Cs5CoO2Te (space group P4/mmm) was studied in r2SCAN+rVV10, where its electron density of states mass equals 1.0 m_e, its effective density of conduction states at 300 K equals 2.5e+19 per cm³, its distance to the next conduction band of its spin equals 0.14 eV, its hole mass equals 20 m_e, its hole density of states mass equals 9.7 m_e and its effective density of valence states at 300 K equals 7.6e+20 per cm³.

Within r²SCAN, Y2HfFe9 (space group R-3m, rhombohedral) is found to have a states at the Fermi level per eV per atom of its element (Y 4d) of 0.32, a states at the Fermi level per eV per atom of its element (Hf 5d) of 0.51 and a states at the Fermi level per eV per atom of its element (Fe 3d) of 0.51.

Within r²SCAN, zinc germanium nitride (space group P2_1/c, monoclinic) is found to have an elastic constant (C44) of 91.1 GPa, an elastic constant (C55) of 75.0 GPa, an elastic constant (C66) of 71.6 GPa, an elastic constant (C15) of 3.9 GPa, an elastic constant (C25) of 1.5 GPa and an elastic constant (C35) of 0.7 GPa.

Within r²SCAN, Ta2CoSi2 (space group C2/m, monoclinic) is found to have a sizes of spin moments (with spin-orbit coupling, Co) of 0.63 μB.